Computed values

TiNi4Cu5 (P4/mmm) (on the lattice of TiNi4Al5) was studied in mBEEF, where its calculated Eg equals 0.00 eV.

Pb2SeS3 (Fmm2, No. 42) was studied in r2SCAN meta-GGA, where its calculated Eg equals 0.19 eV.

AuCoTaMg (P4mm, No. 99) (lattice parameters set to MgTaPtAu values) was studied in SCAN+rVV10, where its calculated Eg equals 0.00 eV.

RuHfSi (P-62m, No. 189) was studied in HSE06 hybrid DFT, where its calculated Eg equals 0.00 eV.